First-principles data

(100) surface of Si0.5Ge0.5 in the 2×1 reconstruction with one F at each end of every dimer, etch step (*Ge)(*Si)SiF2 + HF(g) → (*Ge)SiF3 + *SiH (HF breaking the Si-Si back bond; once the site has reacted with 1 F2), at the Si that starts bonded to F at 1.59, F at 1.59, Si at 2.34 and Ge at 2.38 Å, whose 2.34 Å bond breaks, 1.22 nm² cell
functional: HSE06-D3(BJ)//r²SCAN+rVV10 with a CCSD(T) cluster correction
remark: r2SCAN+rVV10 missed its lab check on barriers; one random arrangement of the alloy
Ea (from the adsorbed state): 1.77 eV
ΔETS vs. isolated reactants: 1.40 eV
backward barrier: 2.65 eV